PBEsol on HSE06 geometries run on hexagonal La₂O₃, N_O-N_O complex, charge -1, spin 1/2, on the O site with 6 La at a mean 2.73 Å and the O site with 4 La at a mean 2.39 Å, about Cs symmetry, nucleus: La with 2 N at 2.34 to 2.78 Å and 5 O at 2.37 to 2.83 Å, 2.78 Å from the atom with the most spin, mean of 2 alike (remark: this charge is never the stable one; the isotropic part lacks core polarization) finished: isotropic part of the ¹³⁹La hyperfine tensor = -19.6 MHz, anisotropic HF constant b of ¹³⁹La (defined by A∥ = a + 2b) = 7.23 MHz